Calculated properties

compound & case & method & remark & result \\
\hline
threefold-coordinated As with a dangling bond, bonded to one As, one Ga and one In, near the interface of Al2O3 on the As-terminated In0.5Ga0.5As(001) surface & 1.3 Å into the In0.5Ga0.5As from interface 1, the upper As-terminated (001) face of In0.5Ga0.5As against Al2O3, total charge 0, reaction: As-H + HF → As-F + H2 & HSE06 & one path at one site in one model; an end point may not be fully relaxed; not checked against measurements & final-state energy relative to the isolated neutral passivated site and gas-phase HF 0.40 eV; E(separated products) − E(separated reactants) 0.17 eV \\
gas-phase dissociative electron attachment e⁻ + Ti(NH2)2(NMe2) → Ti(NH2)(NMe2)⁻ + NH2 & - & r²SCAN-D4//ωB97X-D3(BJ) & not checked against measurements & thermochemical onset at 0 K 3.77 eV \\